| Formula | Space group | Case | Method | S (300 K, doping 1e+18 cm⁻³) [uV/K] | S (300 K, doping 1e+19 cm⁻³) [uV/K] | S (300 K, doping 1e+20 cm⁻³) [uV/K] | S (300 K, doping 1e+21 cm⁻³) [uV/K] |
|---|---|---|---|---|---|---|---|
| Pt1 S4 Sn1 | C2/m | p-type conduction | r²SCAN + SOC | 568 | 370 | 180 | 43 |